- OH-terminated amorphous InGaZnO4 (6.9 OH nm⁻²), surface Ga atom (bonded to 3 O, and to C of the adsorbate; 1.1 Å below the adsorbate-free surface's top heavy atom) beside intact adsorbed C2H4, 0.86 nm⁻² coverage: HSE06 ΔSCF on r2SCAN+rVV10 geometries (remark: its lab check passed, but had no case like this; one small patch, and a learned potential made the glass; the surface is metastable, as it has a lower form; its calibration, in a metal, may not carry over; a bond of the surface opens) Ga 2p3/2 core-level binding energy (CLBE, from the surface's pre-adsorption vacuum level, aligned to one measured peak) 1121.85 eV
- clean GaN(10-10), surface Ga atom (bonded to 3 N, and to Br of the adsorbate; 0.1 Å above the adsorbate-free surface's top heavy atom) beside reacted HBr (split into Br (on Ga) and H (on N)), 1.01 nm⁻² coverage: HSE06 ΔSCF on r2SCAN+rVV10 geometries (remark: its lab check passed, but had no case like this; its calibration, in a metal, may not carry over; other products may be lower) Ga 2p3/2 core-level binding energy (CLBE, from the surface's pre-adsorption vacuum level, aligned to one measured peak) 1122.14 eV
- hydroxyl-terminated beta-Ga2O3 (010) surface carrying 5.8 OH/nm² at terminal sites and 5.8 OH/nm² at bridging sites: r2SCAN ΔSCF on r2SCAN+rVV10 geometries (remark: its lab check passed, but had no case like this; its calibration, in a metal, may not carry over) Ga 2p3/2 binding energy (interior line, about 6 Å deep, referenced to the vacuum level, calibrated to one measured line) 1122.49 eV